Calculated properties

CCSD(T)//ωB97X-D3(BJ) gives the gas-phase dissociative electron attachment e⁻ + ZnMe(SiH3) → Zn(SiH3) + CH3⁻ (remark: not checked against measurements) a thermochemical threshold at 0 K of 3.06 eV.